Calculated properties

K3HBrCl (P2_1/m) | r2SCAN+SOC | hole-band spin splitting: 0.00 meV | k-linear spin-splitting coefficient of the valence band: 0.00 eV Å | conduction-band spin splitting: 0.00 meV | conduction band spin splitting parameter α_c: 0.00 eV Å
Na4H3Cl (R-3m) | r2SCAN+SOC | hole-band spin splitting: 0.00 meV | k-linear spin-splitting coefficient of the valence band: 0.00 eV Å | conduction-band spin splitting: 0.00 meV | conduction band spin splitting parameter α_c: 0.00 eV Å
C7H6BFO3 (P-1) | r2SCAN+SOC | hole-band spin splitting: 0.00 meV | k-linear spin-splitting coefficient of the valence band: 0.00 eV Å | conduction-band spin splitting: 0.00 meV | conduction band spin splitting parameter α_c: 0.00 eV Å
Cu2ZnSnS4 (P-42c) | r2SCAN+SOC | hole-band spin splitting: 0.00 meV | k-linear spin-splitting coefficient of the valence band: 0.05 eV Å | conduction-band spin splitting: 0.00 meV | conduction band spin splitting parameter α_c: 0.08 eV Å
AgCu2TaSe4 (P-42m) | r2SCAN+SOC | hole-band spin splitting: 0.00 meV | conduction-band spin splitting: 34 meV | conduction band spin splitting parameter α_c: 0.36 eV Å
C11H16O5 (P-1) | r2SCAN+SOC | hole-band spin splitting: 0.00 meV | k-linear spin-splitting coefficient of the valence band: 0.00 eV Å | conduction-band spin splitting: 0.00 meV | conduction band spin splitting parameter α_c: 0.00 eV Å
CaPbSiO5 (C2/c) | r2SCAN+SOC | hole-band spin splitting: 0.00 meV | k-linear spin-splitting coefficient of the valence band: 0.00 eV Å | conduction-band spin splitting: 0.00 meV | conduction band spin splitting parameter α_c: 0.00 eV Å
C6H14N4O2 (C2/c) | r2SCAN+SOC | hole-band spin splitting: 0.00 meV | k-linear spin-splitting coefficient of the valence band: 0.00 eV Å | conduction-band spin splitting: 0.00 meV | conduction band spin splitting parameter α_c: 0.00 eV Å
BiAl(PO4)2 (C2/m) | r2SCAN+SOC | hole-band spin splitting: 0.00 meV | k-linear spin-splitting coefficient of the valence band: 0.00 eV Å | conduction-band spin splitting: 0.00 meV | conduction band spin splitting parameter α_c: 0.00 eV Å
C16H22N2O4S (P1) | r2SCAN+SOC | hole-band spin splitting: 0.00 meV | conduction-band spin splitting: 0.00 meV
SrInI2Br (Cmcm) | r2SCAN+SOC | hole-band spin splitting: 0.00 meV | k-linear spin-splitting coefficient of the valence band: 0.00 eV Å | conduction-band spin splitting: 0.00 meV | conduction band spin splitting parameter α_c: 0.00 eV Å
K4La3BiO8 (R-3m) | r2SCAN+SOC | hole-band spin splitting: 0.00 meV | k-linear spin-splitting coefficient of the valence band: 0.00 eV Å | conduction-band spin splitting: 0.00 meV | conduction band spin splitting parameter α_c: 0.00 eV Å
KRhSeS (R3m) | r2SCAN+SOC | hole-band spin splitting: 33 meV | conduction-band spin splitting: 12 meV
Li2US4 (Imma) | r2SCAN+SOC | hole-band spin splitting: 0.00 meV | k-linear spin-splitting coefficient of the valence band: 0.00 eV Å | conduction-band spin splitting: 0.00 meV | conduction band spin splitting parameter α_c: 0.00 eV Å
ordered Mg0.5Cd0.5S (P-4m2) | r2SCAN+SOC | hole-band spin splitting: 0.00 meV | conduction-band spin splitting: 0.00 meV
K2Th(BO3)2 (R-3m) | r2SCAN+SOC | hole-band spin splitting: 0.00 meV | k-linear spin-splitting coefficient of the valence band: 0.00 eV Å | conduction-band spin splitting: 0.00 meV | conduction band spin splitting parameter α_c: 0.00 eV Å
K2AgIrCl6 (R-3) | r2SCAN+SOC | hole-band spin splitting: 0.00 meV | k-linear spin-splitting coefficient of the valence band: 0.00 eV Å | conduction-band spin splitting: 0.00 meV | conduction band spin splitting parameter α_c: 0.00 eV Å
Sr2InAlTe5 (Cmc21) | r2SCAN+SOC | hole-band spin splitting: 0.00 meV | k-linear spin-splitting coefficient of the valence band: 0.10 eV Å | conduction-band spin splitting: 3 meV
RbTl2PaCl8 (P2/m) | r2SCAN+SOC | hole-band spin splitting: 0.00 meV | k-linear spin-splitting coefficient of the valence band: 0.00 eV Å | conduction-band spin splitting: 0.00 meV | conduction band spin splitting parameter α_c: 0.00 eV Å
Na4SnSe4 (P-42_1c) | r2SCAN+SOC | hole-band spin splitting: 0.00 meV | k-linear spin-splitting coefficient of the valence band: 0.08 eV Å | conduction-band spin splitting: 0.00 meV
NaPtPaS3 (Cmcm) | r2SCAN+SOC | hole-band spin splitting: 0.00 meV | k-linear spin-splitting coefficient of the valence band: 0.00 eV Å | conduction-band spin splitting: 0.00 meV | conduction band spin splitting parameter α_c: 0.00 eV Å
C10H17NO5S (C2) | r2SCAN+SOC | hole-band spin splitting: 0.00 meV | conduction-band spin splitting: 0.00 meV
C10H4O9Sr2 (C2/c) | r2SCAN+SOC | hole-band spin splitting: 0.00 meV | k-linear spin-splitting coefficient of the valence band: 0.00 eV Å | conduction-band spin splitting: 0.00 meV | conduction band spin splitting parameter α_c: 0.00 eV Å
Ra(BF4)2 (C2/m) | r2SCAN+SOC | hole-band spin splitting: 0.00 meV | k-linear spin-splitting coefficient of the valence band: 0.00 eV Å | conduction-band spin splitting: 0.00 meV | conduction band spin splitting parameter α_c: 0.00 eV Å
C10H6F3LiN6 (P-1) | r2SCAN+SOC | hole-band spin splitting: 0.00 meV | k-linear spin-splitting coefficient of the valence band: 0.00 eV Å | conduction-band spin splitting: 0.00 meV | conduction band spin splitting parameter α_c: 0.00 eV Å
CeNF (R-3m) | r2SCAN+SOC | hole-band spin splitting: 0.00 meV | k-linear spin-splitting coefficient of the valence band: 0.00 eV Å | conduction-band spin splitting: 0.00 meV | conduction band spin splitting parameter α_c: 0.00 eV Å
cadmium selenide (I4/m) | r2SCAN+SOC | hole-band spin splitting: 0.00 meV | k-linear spin-splitting coefficient of the valence band: 0.00 eV Å | conduction-band spin splitting: 0.00 meV | conduction band spin splitting parameter α_c: 0.00 eV Å
OsSi4As4 (P1) | r2SCAN+SOC | hole-band spin splitting: 15 meV | k-linear spin-splitting coefficient of the valence band: 0.27 eV Å | conduction-band spin splitting: 30 meV
C12H14Cl2N2Zn (C2/c) | r2SCAN+SOC | hole-band spin splitting: 0.00 meV | k-linear spin-splitting coefficient of the valence band: 0.00 eV Å | conduction-band spin splitting: 0.00 meV | conduction band spin splitting parameter α_c: 0.00 eV Å
C17H16O4 (P1) | r2SCAN+SOC | hole-band spin splitting: 0.00 meV | conduction-band spin splitting: 0.00 meV
Sr5Ga2P6 (Pbam) | r2SCAN+SOC | hole-band spin splitting: 0.00 meV | k-linear spin-splitting coefficient of the valence band: 0.00 eV Å | conduction-band spin splitting: 0.00 meV | conduction band spin splitting parameter α_c: 0.00 eV Å
Ag2CdTiS4 (I-42m) | r2SCAN+SOC | hole-band spin splitting: 14 meV | k-linear spin-splitting coefficient of the valence band: 0.22 eV Å | conduction-band spin splitting: 0.00 meV